Formula; Symmetry; System; Method; Remark; Result
3C-SiC; F-43m; interstitial Si, 3C polytype, charge +3, spin 1/2, about C3v symmetry, nucleus: Si with 4 C at 1.82 to 1.83 Å and 6 Si at 2.38 to 2.40 Å, part of the defect and with the most spin; DD-PBE0 on HSE06 geometries; the cell is far too small for this state; net spin on the atom (in its Voronoi cell) 0.030 electrons
monoclinic hafnium dioxide; -; lutetium substituting for hafnium complexed with niobium substituting for hafnium (LuHf–NbHf), charge -1, spin 1/2, about C1 symmetry, nucleus: Hf with 7 O at 2.06 to 2.25 Å, 3.44 Å from the atom with the most spin; HSE06; -; "net spin on the atom (in its Voronoi cell) 0.004 electrons; net d spin on the atom (in its PAW sphere) 0.003 electrons"
ordered Hf0.5Zr0.5O2; Pc; tungsten substituting for hafnium complexed with an oxygen self-interstitial (W_Hf–O_i), polar orthorhombic phase, Hf and Zr in alternate (001) planes, charge -2, spin 1, about C1 symmetry, nucleus: Zr with 8 O at 2.06 to 2.87 Å, 3.51 Å from the atom with the most spin; HSE06; -; "net spin on the atom (in its Voronoi cell) 0.004 electrons; net s spin on the atom (in its PAW sphere) 0.002 electrons; net d spin on the atom (in its PAW sphere) 0.003 electrons"
diamond cubic Si; Fd-3m; Au on Si's site next to interstitial Mn, charge +1, spin 3/2, about C3v symmetry, nucleus: Mn with 9 Si at 2.51 to 2.77 Å and 1 Au at 2.57 Å, part of the defect and with the most spin; DD-PBE0 on HSE06 geometries; "may be spin-contaminated; sensitive to the k-mesh"; net spin on the atom (in its Voronoi cell) 3.627 electrons